First-principles data

formula & case & theory & remark & isotropic ⁷⁵As hyperfine coupling a [MHz] & axial ⁷⁵As hyperfine coupling b (A∥ = a + 2b) [MHz] \\
\hline
zinc-blende gallium arsenide & pair made of tin at the gallium position and hydrogen in an interstitial position, charge +1, spin 1/2, about C3v symmetry, nucleus: As with 1 H at 1.56 Å, 3 Ga at 2.48 Å and 1 Sn at 2.95 Å, 2.95 Å from the atom with the most spin & PBEsol on HSE06 geometries & this charge is never the stable one; the isotropic part lacks core polarization; in a test radical the isotropic part was over 25% off the all-electron value & 346 & -6.18 \\